First-principles data

In2CuAu3Sn3 [P3m1], (11-20) surface, 9.2 Å film; N12 (remark: doubtful); N(E) within ~0.2 eV of EF 0.337 states/eV per atom
Co2CsS2 [No. 139], (100) slab, film thickness 7.4 Å; PBEsol; N(E) within ~0.2 eV of EF 0.646 states/eV per atom; maximum local spin moment 0.000 Bohr magnetons